Simulation summary

r2SCAN meta-GGA predicts that hexagonal SrLa5In3 [No. 189] has a Bader partial charge averaged over Sr sites of 1.13 e, a Bader partial charge averaged over La sites of 0.92 e and a Bader partial charge averaged over In sites of -1.91 e.